r2SCAN-D4//ωB97X-D3(BJ) gives the gas-phase electron-impact dissociative ionization SbBr2(NH2) + e⁻ → NH2⁺ + SbBr2 + 2e⁻ (remark: not checked against measurements) a 0 K thermochemical threshold energy of 13.71 eV.

B2GP-PLYP-D3(BJ)//ωB97X-D3(BJ) predicts that the electron-attachment-induced cleavage of vapor-phase InCl2(NC4H8) into neutral InCl(NC4H8) and the atomic chlorine anion (ligand: pyrrolidino) (remark: not checked against measurements) has a 0 K thermochemical threshold energy of 0.05 eV.

PBE0-D3(BJ)//ωB97X-D3(BJ) predicts that the gas-phase dissociative electron attachment e⁻ + Al(NEtMe)3 → Al(NEtMe)2 + NEtMe⁻ (remark: not checked against measurements) has a 0 K thermochemical threshold energy of 3.21 eV.

B2GP-PLYP-D3(BJ)//ωB97X-D3(BJ) gives gas-phase negative ion formation via e⁻ + RuF(OH) → Ru(OH)⁻ + F (remark: not checked against measurements; a ground state's spin is unsure) a 0 K thermochemical threshold energy of 4.14 eV.

PBE0-D3(BJ)//ωB97X-D3(BJ) predicts that the gas-phase dissociative ionization e⁻ + Nb(NtBu)(OH) → Nb(OH)⁺ + NtBu + 2 e⁻ (remark: not checked against measurements; a ground state's spin is unsure) has a 0 K thermochemical threshold energy of 11.75 eV.

PBE0-D3(BJ)//ωB97X-D3(BJ) predicts that the gas-phase dissociative electron attachment e⁻ + TiCl3(OSiMe3) → TiCl2(OSiMe3) + Cl⁻ (remark: not checked against measurements) has a 0 K thermochemical threshold energy of 0.45 eV.

ωB97M-V//ωB97X-D3(BJ) gives gas-phase negative ion formation via e⁻ + GaCl2I → GaCl2⁻ + I (remark: not checked against measurements) a 0 K thermochemical threshold energy of -0.30 eV.

ωB97M-V//ωB97X-D3(BJ) predicts that the gas-phase ion-pair formation e⁻ + MgCl(NHtBu) → MgCl⁻ + NHtBu⁺ (rearranged) + e⁻ (remark: not checked against measurements) has a 0 K thermochemical threshold energy of 6.64 eV.

ωB97M-V//ωB97X-D3(BJ) gives the electron-induced dipolar dissociation of gaseous GaCl2(OSiH3) into Cl⁻ and GaCl(OSiH3)⁺ (remark: not checked against measurements) a 0 K thermochemical threshold energy of 8.41 eV.

ωB97M-V//ωB97X-D3(BJ) predicts that the gas-phase dissociative electron attachment e⁻ + CuH(acac) → CuH⁻ + acac (acac: acetylacetonato) (remark: not checked against measurements) has a 0 K thermochemical threshold energy of 2.19 eV.

PBE0-D3(BJ)//ωB97X-D3(BJ) gives the gas-phase ion-pair formation e⁻ + Ru(NMe2)2 → Ru(NMe2)⁺ + NMe2⁻ + e⁻ (remark: not checked against measurements; a ground state's spin is unsure) a 0 K thermochemical threshold energy of 9.08 eV.

r2SCAN-D4//ωB97X-D3(BJ) gives electron-impact polar dissociation of BaS gas to S⁻ + Ba⁺ (remark: not checked against measurements) a 0 K thermochemical threshold energy of 7.78 eV.

PBE0-D3(BJ)//ωB97X-D3(BJ) predicts that the gas-phase electron–NbOCl collision process yielding the NbO⁺ fragment ion, a neutral Cl atom and 2 free electrons (remark: not checked against measurements) has a 0 K thermochemical threshold energy of 11.68 eV.

B2GP-PLYP-D3(BJ)//ωB97X-D3(BJ) predicts that the gas-phase ion-pair formation e⁻ + Hf(NEtMe) → Hf⁺ + NEtMe⁻ + e⁻ (remark: not checked against measurements; an atom's spin-orbit lowering may be too small) has a 0 K thermochemical threshold energy of 9.93 eV.

B2GP-PLYP-D3(BJ)//ωB97X-D3(BJ) gives the gas-phase ion-pair formation e⁻ + InMe2(NHtBu) → InMe(NHtBu)⁺ + CH3⁻ + e⁻ (remark: not checked against measurements) a 0 K thermochemical threshold energy of 8.53 eV.

CCSD(T)//ωB97X-D3(BJ) predicts that the gas-phase reaction e + SiHF2 → SiHF + F⁺ + 2e (remark: not checked against measurements) has a 0 K thermochemical threshold energy of 22.51 eV.

B2GP-PLYP-D3(BJ)//ωB97X-D3(BJ) gives the gas-phase dissociative ionization e⁻ + RhF2Cl → RhFCl⁺ + F + 2 e⁻ (remark: not checked against measurements; a ground state's spin is unsure) a 0 K thermochemical threshold energy of 13.32 eV.

ωB97M-V//ωB97X-D3(BJ) predicts that the gas-phase dissociative electron attachment e⁻ + SnH3Ph → SnH3 + Ph⁻ (remark: not checked against measurements) has a 0 K thermochemical threshold energy of 2.18 eV.

r2SCAN-D4//ωB97X-D3(BJ) predicts that the gas-phase dissociative ionization e⁻ + aniline → Ph + NH2⁺ + 2 e⁻ has a 0 K thermochemical threshold energy of 15.25 eV.

B2GP-PLYP-D3(BJ)//ωB97X-D3(BJ) gives the gas-phase electron–LuCl2 collision process yielding the LuCl⁺ fragment ion, a neutral Cl atom and 2 free electrons (remark: not checked against measurements) a 0 K thermochemical threshold energy of 11.40 eV.

B2GP-PLYP-D3(BJ)//ωB97X-D3(BJ) gives the gas-phase dissociative electron attachment e⁻ + SF6 → SF5⁻ + F (remark: not checked against measurements) a 0 K thermochemical threshold energy of 0.20 eV.

CCSD(T)//ωB97X-D3(BJ) predicts that the Li⁺ + H + 2e⁻ channel of gas-phase LiH electron ionization (remark: not checked against measurements) has a 0 K thermochemical threshold energy of 7.77 eV.

r2SCAN-D4//ωB97X-D3(BJ) predicts that the gas-phase dissociative electron attachment e⁻ + InCl3(PMe3) → InCl3⁻ + PMe3 (remark: not checked against measurements) has a 0 K thermochemical threshold energy of -0.99 eV.

PBE0-D3(BJ)//ωB97X-D3(BJ) predicts that the gas-phase dipolar dissociation e⁻ + Al(SiH3)Cl2 → AlCl2⁻ + SiH3⁺ + e⁻ (remark: not checked against measurements) has a 0 K thermochemical threshold energy of 8.91 eV.

r2SCAN-D4//ωB97X-D3(BJ) predicts that the gas-phase ion-pair formation e⁻ + GeH(OMe)2 → GeH(OMe)⁻ + OCH3⁺ (rearranged) + e⁻ (remark: not checked against measurements) has a 0 K thermochemical threshold energy of 8.82 eV.

PBE0-D3(BJ)//ωB97X-D3(BJ) gives the gas-phase ion-pair formation e⁻ + Si(NMe2)3(OiPr) → Si(NMe2)2(OiPr)⁺ + NMe2⁻ + e⁻ (remark: not checked against measurements) a 0 K thermochemical threshold energy of 8.91 eV.

PBE0-D3(BJ)//ωB97X-D3(BJ) predicts that the gas-phase ion-pair formation e⁻ + Hf(EtCp)(NMe2) → Hf(EtCp)⁺ + NMe2⁻ + e⁻ (remark: not checked against measurements; a ground state's spin is unsure) has a 0 K thermochemical threshold energy of 9.13 eV.

ωB97M-V//ωB97X-D3(BJ) predicts that the gas-phase ion-pair formation e⁻ + GaMe2(CH2Ph) → GaMe(CH2Ph)⁺ + CH3⁻ + e⁻ (remark: not checked against measurements) has a 0 K thermochemical threshold energy of 8.92 eV.

CCSD(T)//ωB97X-D3(BJ) gives the gas-phase dissociative ionization e⁻ + Ni(CO)2(NH3) → Ni(CO)2⁺ + NH3 + 2 e⁻ (remark: not checked against measurements; a large triples correction) a 0 K thermochemical threshold energy of 8.94 eV.

ωB97M-V//ωB97X-D3(BJ) gives the gas-phase dissociative ionization e⁻ + HfFCl2 → HfCl2⁺ + F + 2 e⁻ (remark: not checked against measurements) a 0 K thermochemical threshold energy of 14.31 eV.

PBE0-D3(BJ)//ωB97X-D3(BJ) gives the gas-phase dipolar dissociation e⁻ + LaCl3(AsH3) → LaCl3⁻ + AsH3⁺ + e⁻ (remark: not checked against measurements) a 0 K thermochemical threshold energy of 8.83 eV.

PBE0-D3(BJ)//ωB97X-D3(BJ) gives the electron-attachment-induced cleavage of vapor-phase CH2OH into neutral HOCH and the atomic hydrogen anion (parent molecule: hydroxymethyl radical) (remark: not checked against measurements) a 0 K thermochemical threshold energy of 3.08 eV.